Within LDA, PdSi (P2$_1$3) is found to have an energy of formation of -0.44 eV per atom. Experiment gives PdSi (Pnma) a formation enthalpy of -57.7 kJ/mol (298 K). Within PET-OMat-S (machine-learned potential), NbMo2Al9 (Fmmm) is found to have an energy of formation of -0.33 eV per atom.